Simulation summary

## HfTa2MoC4 (I-4m2)
LDA results
electronic density of states near the Fermi level (within about 0.4 eV): 0.391 states/eV per atom

## (110)-oriented Hf2TaIr surface (P4/mmm), 9.2 Å film
SCAN+rVV10 results
remark: doubtful: it includes the strain energy of another functional's geometry
surface energy σ: 2.22 J/m^2

## TiBi2 (Fddd), (010) surface, 5.1 Å film
r2SCAN results
mean distance to the closest neighbouring atom: 2.847 Å
geometric slab thickness excluding atomic radii: 3.562 Å
min. internuclear distance: 2.685 Å

## Hf4NiGe4 (C2/m)
optB88-vdW results
electronic density of states near the Fermi level (within about 0.4 eV): 0.443 states/eV per atom

## Mn2Rh3Ge (P-3m1), neutral Rh-on-Ge antisite, 36-atom cell, from the pure elements
r2SCAN results
remark: doubtful: it includes the strain energy of another functional's geometry
defect formation energy: 2.63 eV

## ordered Mg0.5Cd0.5S (R3m), neutral vacant cadmium site (Va_{Cd}) (site 1 of 2), 32-atom cell, from the pure elements
r2SCAN results
defect formation energy: 4.57 eV

## InGa5P3As3 (Pmm2), Ge substituting for As (site 1 of 2), 1 in 6
HSE06 results
substitution energy E_sub: 1.73 eV

## ZnMoF6, sheet
HISS results
IP: 8.79 eV